First-principles data

AM05 gives LiTaO₂ (space group P-6m2, #187) (remark: doubtful: it includes the strain energy of another functional's geometry) an energy relative to the P63/mmc ordering of 624.1 meV per atom.